DFT results

We ran HSE06 on the neutral hydrogen interstitial in trigonal indium gallium aluminum arsenide (In2GaAl3As6) (space group No. 157) (36-atom supercell, referenced to the pure elements) (remark: doubtful: it includes the strain energy of another functional's geometry) and found that its E_f is 2.3 eV.
When a neutral missing aluminum atom in tetragonal Al4PAsSb2 (space group No. 82) (40-atom supercell, referenced to the pure elements) is calculated with r²SCAN+D3(BJ), the E_f is 3.8 eV.